Within hybrid DFT (HSE06), Tc on Al's site in alpha-Al2O3 in R-3c (charge 0, spin 1, about C1 symmetry, nucleus: O with 3 Al at 1.83 to 1.98 Å and 1 Tc at 2.00 Å, 2.0 Å from the atom with the most spin) is found to have a ¹⁷O A_iso of -0.57 MHz, an electron–nuclear dipolar coupling constant T for ¹⁷O (A∥ = A_iso + 2T) of 3.10 MHz, a ¹⁷O NQCC of 2.73 MHz, an asymmetry parameter of the electric-field-gradient (EFG) tensor of 0.53, a ∫(ρ↑ − ρ↓) dV over the atom's Voronoi cell of 0.083 electrons and a PAW-sphere p spin population of the atom of 0.035 electrons.

Within DD-PBE0 on HSE06 geometries, a pair made of a silicon-on-hafnium substitution and a tantalum-on-hafnium substitution in m-HfO2 (charge 0, spin 1/2, about C1 symmetry, nucleus: O with 1 Si at 1.70 Å and 2 Hf at 2.13 Å, 1.7 Å from the atom with the most spin) is found to have a ¹⁷O A_iso of -28.4 MHz, an electron–nuclear dipolar coupling constant T for ¹⁷O (A∥ = A_iso + 2T) of -7.43 MHz, a ¹⁷O NQCC of 2.54 MHz and a ∫(ρ↑ − ρ↓) dV over the atom's Voronoi cell of 0.043 electrons.

Within PBEsol on HSE06 geometries, an yttrium-on-zirconium substitution in monoclinic ZrO2 in P21/c (charge 0, spin 1/2, about C1 symmetry, nucleus: O with 3 Zr at 2.05 to 2.17 Å, 2.77 Å from the atom with the most spin) (remark: a lower, rearranged state exists) is found to have a ¹⁷O A_iso of -6.05 MHz, an electron–nuclear dipolar coupling constant T for ¹⁷O (A∥ = A_iso + 2T) of -13.1 MHz, a ¹⁷O NQCC of -1.45 MHz and a ∫(ρ↑ − ρ↓) dV over the atom's Voronoi cell of 0.085 electrons.